First-principles data

compound, system, method, remark, result
a Si vacancy near the interface of SiO2 on Si(001) (model 3), "3.4 Å into the Si from interface 1, at a site bonded to 4 Si, Fermi level at the VBM of Si, against Si", HSE06 hybrid DFT, one site in one model; includes a wider rearrangement of the stack; not checked against measurements, formation energy of the -1 charge state 4.43 eV; formation energy of the -2 charge state 5.73 eV
near-interface N_O in an a-Al₂O₃/a-InGaZnO₄ stack, "2.7 Å into the amorphous InGaZnO4 from interface 2, at a site bonded to 1 Ga + 2 In + 1 Zn, Fermi level at the VBM of amorphous InGaZnO4, against N2 molecules and O2 molecules", r2SCAN meta-GGA, one site in one model; not checked against measurements, formation energy of the 0 charge state 4.58 eV